Computed values

formula, space group, method, volume [Å³/atom]
Tb2Ni2Sn, P4/mbm, DFT-r2SCAN, 19.5